{"formula": "perovskite SrTiO3 with 7 Hf for Ti in 8 formula units", "case": "one quasi-random cell, stress-free, space group P-1, pseudocubic axes a ≤ b ≤ c, single domain at 0 K and fixed strain", "xc": "r²SCAN+rVV10 with PBEsol's Born charges and ε∞", "remark": "not checked against measurements; omits the quantum motion that keeps real SrTiO3 non-polar", "effective dielectric constant along the b axis over a ±1 MV/cm field range": 42.8, "b-axis polarization induced by an electric field of 1 MV/cm [μC/cm2]": 3.70, "dielectric energy density at an applied field of 1 MV/cm in the b direction [J/cm³]": 1.83}
{"formula": "Sr2TiO4:Pb (Ruddlesden-Popper structure, 4 Pb in place of Sr per 4 f.u.)", "case": "lowest arrangement found, stress-free, space group P21/m, the ideal Ruddlesden-Popper cell's axes a ≤ b, single domain at 0 K and fixed strain", "xc": "PBEsol", "remark": "the same calculation in r2SCAN+rVV10 missed its lab check", "large-signal εr (E ∥ a, ±1 MV/cm)": 59.7, "electric-field-induced polarisation in the a direction at 1 MV/cm [μC/cm2]": 5.20, "energy storage density at 1 MV/cm along the a axis [J/cm³]": 2.57}
{"formula": "rutile TiO2 with 1 Pb for Ti and 2 interstitial H in 8 formula units", "case": "lowest arrangement found, stress-free, space group Cm, the ideal rutile cell's axes a ≤ b, single domain at 0 K and fixed strain", "xc": "PBEsol", "remark": "the same calculation in r2SCAN+rVV10 missed its lab check; undoped rutile TiO2 comes out much too soft", "effective dielectric constant along the b axis over a ±1 MV/cm field range": 43.7, "polarization change ΔP along b under a field of 1 MV/cm applied in the stiffer sense [μC/cm2]": 3.69, "charged energy density for a b-axis field of 1 MV/cm with the dielectrically stiffer polarity [J/cm³]": 1.81, "b-axis polarization induced by a 1 MV/cm field of the softer polarity [μC/cm2]": 3.88, "energy stored per unit volume in a 1 MV/cm field along the softer of the ±b directions [J/cm³]": 1.95}
{"formula": "anatase TiO2 with 4 interstitial H and 1 Ti vacancy in 8 formula units", "case": "lowest arrangement found, stress-free, space group P1, the ideal anatase cell's axes a ≤ b, single domain at 0 K and fixed strain", "xc": "LDA", "remark": "the same calculation in r2SCAN+rVV10 missed its lab check", "large-signal εr (E ∥ a, ±1 MV/cm)": 41.3, "P(1 MV/cm) − P(0) along a in the stiffer sense [μC/cm2]": 3.56, "energy storage density at 1 MV/cm along the a axis, in the stiffer sense [J/cm³]": 1.77, "change in a-axis polarization from 0 to 1 MV/cm for the field polarity with the larger response [μC/cm2]": 3.57, "a-axis stored energy density U at 1 MV/cm for the softer polarity [J/cm³]": 1.78}
{"formula": "Sc/Sb co-substituted anatase TiO2 with 2 Sc and 2 Sb on the Ti sublattice per 8 f.u.", "case": "most stable of the configurations tested, unstressed P2221 structure, axes as in ideal anatase with a ≤ b, single-domain constant-strain values at 0 K", "xc": "PBEsol", "remark": "the same calculation in r2SCAN+rVV10 missed its lab check", "effective dielectric constant along the b axis over a ±1 MV/cm field range": 20.8, "b-axis polarization induced by an electric field of 1 MV/cm [μC/cm2]": 1.75, "dielectric energy density at an applied field of 1 MV/cm in the b direction [J/cm³]": 0.87}
{"formula": "perovskite SrHfO3 with 2 Sc for Hf and 1 O vacancy in 8 formula units", "case": "lowest arrangement found, stress-free, space group Pm, pseudocubic axes a ≤ b ≤ c, single domain at 0 K and fixed strain", "xc": "PBEsol", "remark": "not checked against measurements", "large-signal εr (E ∥ a, ±1 MV/cm)": 29.1, "electric-field-induced polarisation in the a direction at 1 MV/cm [μC/cm2]": 2.49, "energy storage density at 1 MV/cm along the a axis [J/cm³]": 1.24}
{"formula": "Sc/Mo co-substituted anatase TiO2 with 2 Sc and 1 Mo on the Ti sublattice per 8 f.u.", "case": "minimum-energy arrangement among those tried, cell and ions relaxed to zero stress, Cm, a ≤ b along the undistorted anatase axes, single-domain state, fixed cell, 0 K", "xc": "r²SCAN+rVV10 with PBEsol's Born charges and ε∞", "remark": "this method missed its lab check; the cell is polar, so this may be a frozen ferroelectric's response", "large-signal εr (E ∥ a, ±1 MV/cm)": 73.3, "electric-field-induced polarisation in the a direction at 1 MV/cm [μC/cm2]": 6.40, "energy storage density at 1 MV/cm along the a axis [J/cm³]": 2.73}
{"formula": "perovskite-type SrTiO3 in which zirconium replaces 1 of the titanium atoms in 4 formula units", "case": "(111) film at +2% biaxial strain, space group P1, pseudocubic axes a ≤ b ≤ c, single domain at 0 K and fixed strain", "xc": "PBEsol", "remark": "the same calculation in r2SCAN+rVV10 missed its lab check; for one orientation of the dopants; the cell is polar, so this may be a frozen ferroelectric's response; omits the quantum motion that keeps real SrTiO3 non-polar", "secant permittivity along the film normal between ±1 MV/cm": 82.8, "out-of-plane ΔP at 1 MV/cm (stiffer polarity) [μC/cm2]": 6.63, "stored energy density at an out-of-plane field of 1 MV/cm in the stiffer direction [J/cm³]": 3.28}
{"formula": "Ruddlesden-Popper phase Ca3Hf2O7", "case": "(001) film at +2% biaxial strain, space group Cmc21, the ideal Ruddlesden-Popper cell's axes a ≤ b, single domain at 0 K and fixed strain", "xc": "r²SCAN+rVV10 with PBEsol's Born charges and ε∞", "remark": "not checked against measurements", "secant permittivity along the film normal between ±1 MV/cm": 17.1, "P_ind normal to the film (E = 1 MV/cm) [μC/cm2]": 1.43, "energy-storage density W at 1 MV/cm normal to the film [J/cm³]": 0.71}
{"formula": "perovskite SrTiO3:Bi,Na (1 Bi_Sr + 1 Na_Sr per 4 f.u.)", "case": "most favorable arrangement found, cell and ions relaxed, space group Pm, pseudo-cubic axes with a ≤ b ≤ c, monodomain fixed-strain response at 0 K", "xc": "LDA", "remark": "the same calculation in r2SCAN+rVV10 missed its lab check; the cell is polar, so this may be a frozen ferroelectric's response; omits the quantum motion that keeps real SrTiO3 non-polar", "effective dielectric constant along the b axis over a ±1 MV/cm field range": 125, "b-axis polarization induced by an electric field of 1 MV/cm [μC/cm2]": 10.99, "dielectric energy density at an applied field of 1 MV/cm in the b direction [J/cm³]": 5.49}
{"formula": "rocksalt-structured MgO/CaO superlattice with (110) interfaces", "case": "3 and 1 cation planes in turn, stress-free, space group Pmmm, pseudocubic axes a ≤ b, single domain at 0 K and fixed strain", "xc": "r²SCAN+rVV10 with PBEsol's Born charges and ε∞", "remark": "not checked against measurements; r2SCAN+rVV10 misses the rise in permittivity seen in real (Be,Mg)O films", "dielectric constant κ normal to the layers, averaged over the field range ±1 MV/cm": 12.7, "electric-field-induced polarisation along the stacking direction at 1 MV/cm [μC/cm2]": 1.03, "stored energy density U at 1 MV/cm along the stacking direction [J/cm³]": 0.53}
{"formula": "rs-MgO (16-f.u. supercell, 1 Mg replaced with Be)", "case": "(111) film clamped to the lattice of VN, space group Cm, pseudocubic axes a ≤ b ≤ c, single domain at 0 K and fixed strain", "xc": "LDA", "remark": "not checked against measurements; r2SCAN+rVV10 misses the rise in permittivity seen in real (Be,Mg)O films", "secant permittivity along the film normal between ±1 MV/cm": 10.2, "out-of-plane ΔP at 1 MV/cm (stiffer polarity) [μC/cm2]": 0.81, "stored energy density at an out-of-plane field of 1 MV/cm in the stiffer direction [J/cm³]": 0.41}
{"formula": "rs-MgO (16-f.u. supercell, 2 Mg replaced with Be)", "case": "one quasi-random cell, (001) film clamped to the lattice of NbN, space group P1, pseudocubic axes a ≤ b, single domain at 0 K and fixed strain", "xc": "PBEsol", "remark": "not checked against measurements; r2SCAN+rVV10 misses the rise in permittivity seen in real (Be,Mg)O films", "secant permittivity along the film normal between ±1 MV/cm": 7.98, "P_ind normal to the film (E = 1 MV/cm) [μC/cm2]": 0.62, "energy-storage density W at 1 MV/cm normal to the film [J/cm³]": 0.31}
{"formula": "rutile TiO2", "case": "(111) film at +1% biaxial strain, space group C2, the ideal rutile cell's axes a ≤ b, single domain at 0 K and fixed strain", "xc": "PBEsol", "remark": "the same calculation in r2SCAN+rVV10 missed its lab check; undoped rutile TiO2 comes out much too soft", "secant permittivity along the film normal between ±1 MV/cm": 363, "P_ind normal to the film (E = 1 MV/cm) [μC/cm2]": 32.07, "energy-storage density W at 1 MV/cm normal to the film [J/cm³]": 12.40}
{"formula": "In/Cl co-substituted anatase TiO2 with 1 In on the Ti sublattice and 1 Cl on the O sublattice per 8 f.u.", "case": "most stable of the configurations tested, unstressed P1 structure, axes as in ideal anatase with a ≤ b, single-domain constant-strain values at 0 K", "xc": "r²SCAN+rVV10 with PBEsol's Born charges and ε∞", "remark": "this method missed its lab check; functionals give different forms of the anatase cell; functionals disagree on how polar it is", "large-signal εr (E ∥ a, ±1 MV/cm)": 31.6, "P(1 MV/cm) − P(0) along a in the stiffer sense [μC/cm2]": 2.67, "energy storage density at 1 MV/cm along the a axis, in the stiffer sense [J/cm³]": 1.33, "change in a-axis polarization from 0 to 1 MV/cm for the field polarity with the larger response [μC/cm2]": 2.74, "a-axis stored energy density U at 1 MV/cm for the softer polarity [J/cm³]": 1.38}
{"formula": "perovskite-type SrTiO3 in which zinc replaces 1 of the strontium atoms in 8 formula units", "case": "stress-free, space group Amm2, pseudocubic axes a ≤ b ≤ c, single domain at 0 K and fixed strain", "xc": "r²SCAN+rVV10 with PBEsol's Born charges and ε∞", "remark": "this method missed its lab check; the cell is polar, so this may be a frozen ferroelectric's response; omits the quantum motion that keeps real SrTiO3 non-polar", "large-signal εr (E ∥ a, ±1 MV/cm)": 124, "electric-field-induced polarisation in the a direction at 1 MV/cm [μC/cm2]": 10.89, "energy storage density at 1 MV/cm along the a axis [J/cm³]": 4.58}